Calculated properties

r2SCAN on HSE06 geometries run on wurtzite AlN [P63mc], Hf on Al's site next to O on N's site, charge -1, spin 1/2, about Cs symmetry, nucleus: Al with 4 N at 1.86 to 1.90 Å, 3.32 Å from the atom with the most spin, mean of 2 alike finished: spin-up minus spin-down electron count in the atom's Voronoi cell = 0.007 electrons
r²SCAN run on a-In-Zn-O (cation ratio In:Zn = 1:3), O atom (bonded to 1 In and 3 Zn; 3.44 Å from the defect) at an O vacancy (charge 0; the missing O was bonded to 2 In and 1 Zn; nearest metals In at 2.0 Å, In at 2.1 Å, Zn at 2.6 Å, Zn at 2.8 Å and Zn at 3.4 Å) (remark: not checked against measurements; a learned potential made the glass; it may ionize in a larger cell; with the core hole its sign may differ) finished: O 1s XPS binding energy shift (initial-state approximation) referenced to the mean of all O sites in the defect-free film = 0.24 eV, initial-state contribution to the O 1s binding energy shift, referenced to the same atom with no defect present = -0.04 eV